{"formula": "the reaction cyclo[CH2CH2CH2CHCH]* → cyclo[CH2CH2CHCHCH]* + H* on Rh(100)", "xc": "r2SCAN+rVV10//rev-vdW-DF2", "remark": "the same calculation in rev-vdW-DF2 missed its lab check", "activation barrier relative to the adsorbed reactant [eV]": 0.28, "transition-state energy relative to the gas-phase reactant [eV]": -1.67}